DFT results

[PBEsol on HSE06 geometries] monoclinic HfO2, S-vacancy pair (S_O–V_O), charge +1, spin 1/2, on the O site with 3 Hf at a mean 2.08 Å and the O site with 3 Hf at a mean 2.08 Å, about C1 symmetry, nucleus: Hf with 7 O at 2.04 to 2.24 Å, 3.89 Å from the atom with the most spin: local spin population from Voronoi analysis = 0.008 electrons